DFT results

Within r2SCAN, the Pd$_{6}$Au$_{3}$In$_{2}$Sb(001) surface (#71) (12.9 Å thin film) is found to have a γ$_{surf}$ of 1.2 J m⁻².